[optB86b-vdW on r²SCAN geometries] niobium (space group Im-3m, #229), yttrium diffusion by exchange with a vacancy, substitutional on the Nb site, paired with V_Nb (remark: the same calculation in r2SCAN missed its lab check on differences between solutes): activation energy of diffusion with equilibrium vacancies = 2.79 eV, activation energy of diffusion at a fixed vacancy concentration = -0.01 eV
[PBE0-D3(BJ)//ωB97X-D3(BJ)] gas-phase protolysis Pt(MeCp)(CH3)3 + HBr → Pt(MeCp)(CH3)2Br + CH4 (remark: the same calculation in ωB97M-V missed its lab check on activation energies): transition-state enthalpy at 298 K (relative to the separated reactants, singlet path, step 1 of 2) = 73.4 kJ/mol
[HSE06 on r²SCAN geometries] glassy In₂O₃, O atom (bonded to 4 In at 2.10 to 2.27 Å), defect-free quenched configuration #5 (remark: such values missed their lab check; a learned potential made the glass): quadrupole coupling C_Q of ¹⁷O = 3.04 MHz
[RPBE//rev-vdW-DF2] SiH3SiHSiH3 adsorbed on Si-terminated Mo3Si(110) precovered with 3.7 N(CH3)2 per nm², 1.35 nm² cell (remark: the same calculation in rev-vdW-DF2 missed its lab check on clean surfaces; the layer rearranges into a higher form than its reference, and a lower one may exist; an adsorbate has partly split; the search may have missed a lower arrangement of the layer): formation energy (against SiH4(g) and H2(g)) = -0.44 eV, change in adsorption energy from the clean surface (positive if weaker) = 0.64 eV